{"compound": "HNEtMe adsorbed on bare RuAl(110)", "system": "non-dissociative adsorption, θ = 1.00 nm⁻²", "method": "r2SCAN+rVV10", "remark": "this method missed its lab check", "electronic adsorption energy ΔE_ads, exothermic negative [eV]": -1.49}
{"compound": "chlorinated m-HfO2(-111), Cl areal density 9.2 × 10¹⁴ cm⁻²", "system": "reaction Hf(acac)3* + Cl* + Hacac(g) → Hf(acac)4* + HCl(g) at a top Hf atom (originally bonded to 4 O and 3 Cl), in-plane supercell area: 1.31 nm2", "method": "HSE06-D3(BJ)//r2SCAN+rVV10", "remark": "not checked against measurements; a state may be metastable; crowded by its periodic images; includes the strain of a crowded layer; may include a rearrangement of the surface", "ligand uptake energy (negative = exothermic) [eV]": 0.31}
{"compound": "a regular Ga-O bond near the interface of amorphous HfO2 on amorphous InGa3Zn2O8", "system": "1.6 Å into the amorphous InGa3Zn2O8 from interface 2, total charge 0, reaction: among the atoms of Ga-O + H2, a step that breaks Ga-O, In-O, In-O, Hf-O, Hf-H and H-H and forms In-H, O-Hf and O-H", "method": "HISS", "remark": "one path at one site in one model; a more direct path may be much lower; not checked against measurements", "transition-state energy relative to the isolated neutral site and gas-phase H2 [eV]": 1.90}
{"compound": "GaAs", "space_group": "F-43m, cubic", "system": "ordered alloy with phosphorus at a site fraction x = 1/4 on the arsenic sublattice, cell formula Ga4As3P, SG P-43m, charge 0, shear plane (111), shear direction [11-2], other σ_ij = 0", "method": "HSE06 on r2SCAN geometries", "remark": "not checked against measurements; another distortion may set in much earlier; earlier instabilities weren't tested", "ideal shear strength τ_max (estimated at the strain where the r2SCAN stress peaks) [GPa]": 6.50}
{"compound": "H-adatom-decorated Ti_Mo in isolated 1L 2H-MoTe2", "method": "HSE", "remark": "the same atoms are lower as another defect; the spin is unsure; may be a broken-symmetry spin state; such sites, shapes and spins missed their lab check", "N_↑ − N_↓ (q = +1) [μ_B]": 0.0}
{"compound": "dipolar dissociation (DD) channel e⁻ + AsH2(NCO) → [NCO]⁻ + [AsH2]⁺ + e⁻ (gas phase)", "method": "r2SCAN-D4//ωB97X-D3(BJ)", "remark": "not checked against measurements", "reaction threshold energy from thermochemistry at 0 K [eV]": 9.36}
{"compound": "OH-terminated amorphous SiO2 (4.1 OH nm⁻²)", "system": "reaction Ru(tmm)(CO)3 → Ru(tmm)(CO)2* + CO (Ru(tmm)(CO)3 = tricarbonyl(trimethylenemethane)ruthenium) at a full inhibitor layer of acetic acid (bound by AcOH + OH* → C2H3O2* + H2O; 3.4 per nm²), 1.45 nm² periodic slab model", "method": "HSE06-D3(BJ)//r2SCAN+rVV10", "remark": "not checked against measurements; from a constrained structure, not a true saddle; one patch of a glass that a learned potential made; the constraint may raise the top; the slab has a lower form", "apparent activation energy relative to the separated reactants [eV]": 1.47, "activation energy from the adsorbed state [eV]": 2.11, "ΔE‡ shift of the TS level by the inhibitor (inhibited − uninhibited, best site on each) [eV]": 0.52}
{"compound": "the aqueous cleavage of the Si-O bond of Si(OSiH3)2F-OSiH3 (a cluster model of SiO2) by F⁻", "system": "3 further explicit waters, etchant at 1 mol/L, an alternative to the lowest path found, associative path", "method": "PBE0-D3(BJ)/SMD//B3LYP-D4", "remark": "this method missed its lab check", "Δ‡G at 25 °C (greatest increase from the reactants or any preceding local minimum) [kJ/mol]": 85.4}
{"compound": "OH-terminated amorphous Al2O3 (7.2 OH nm⁻²)", "system": "reaction CoCp(CO)2 → Co(CO)2* + C5H5* (CoCp(CO)2 = dicarbonyl(cyclopentadienyl)cobalt), 1.11 nm² periodic slab model", "method": "r2SCAN+rVV10", "remark": "not checked against measurements; one patch of a glass that a learned potential made; other bonds change too; the product is barely a minimum; the slab has a lower form", "ΔE, separated reactants → adsorbed products [eV]": 1.29}
{"compound": "a-InZnO (In:Zn = 1:3)", "system": "O atom (bonded to 1 In and 3 Zn; 3.83 Å from the defect) at interstitial H (charge +1; as a hydroxyl; nearest metals Zn at 2.2 Å, Zn at 2.3 Å, In at 2.7 Å, In at 2.8 Å and Zn at 2.9 Å)", "method": "HSE06 on r2SCAN geometries", "remark": "such values missed their lab check; a learned potential made the glass", "¹⁷O quadrupole coupling constant (C_Q) [MHz]": 2.69}
{"compound": "Cr substituting for Mo in free-standing monolayer 2H-MoSe2", "method": "dielectric-dependent range-separated hybrid r2SCAN", "remark": "such values missed their lab check", "E(+1/0) - E_VBM [eV]": 0.11, "E_CBM - E(+1/0) [eV]": 2.32, "(+1/0) charge transition level relative to the vacuum level [eV]": -5.87, "E(0/-1) - E_VBM [eV]": 1.80, "E_CBM - E(0/-1) [eV]": 0.63, "(0/-1) charge transition level relative to the vacuum level [eV]": -4.18}
{"compound": "gaseous ZnMe(SiMe3)", "system": "name: methyl(trimethylsilyl)zinc", "method": "r2SCAN-D4//ωB97X-D3(BJ)", "remark": "not checked against measurements", "ionization energy without geometry relaxation [eV]": 7.99, "adiabatic ionization energy (AIE) [eV]": 7.48}
{"compound": "PbZrO3 perovskite", "system": "space group R3c, zero stress, pseudocubic axes with a ≤ b ≤ c", "method": "GGA-PBEsol", "unit-cell dimension a [Å]": 4.143, "unit-cell edge length b [Å]": 4.144, "unit-cell edge length c [Å]": 4.144, "V_f.u. [Å³]": 71.15}
{"compound": "diamond cubic Si", "space_group": "Fd-3m", "system": "Zn on Si's site next to interstitial F, charge +1, spin 1, about Cs symmetry, nucleus: Si with 4 Si at 2.34 to 2.36 Å, 3.68 Å from the atom with the most spin", "method": "r2SCAN on HSE06 geometries", "remark": "the ground state is unsure; not fully relaxed; sensitive to the k-mesh; the isotropic part lacks core polarization", "Si-29 contact hyperfine constant [MHz]": -8.97, "axial spin-dipolar term b of the ²⁹Si A-tensor (A∥ = a_iso + 2b) [MHz]": -2.73}
{"compound": "aqueous cleavage of the Si-O bond of Si(CH3)3-OSi(OH)3 (a cluster model of a silylated oxide or low-k film) by water (helped by H3PO4)", "system": "microsolvated by 3 additional H2O, c(etchant) = 1 mol/L, direct path without an adduct", "method": "ωB97M-V/SMD//B3LYP-D4", "remark": "this method missed its lab check", "electronic energy change on forming the reactant complex from the isolated reactants [kJ/mol]": -46.8, "electronic energy of the transition state relative to the separated reactants (Si-O forms, Si-O breaks and 2 H transfers) [kJ/mol]": 19.9, "electronic energy change from the isolated reactants to the product complex [kJ/mol]": -40.5}
{"compound": "dissociative electron ionisation of an isolated IrCl molecule (products: Ir, Cl⁺, 2 e⁻)", "method": "r2SCAN-D4//ωB97X-D3(BJ)", "remark": "not checked against measurements", "reaction threshold energy from thermochemistry at 0 K [eV]": 16.74}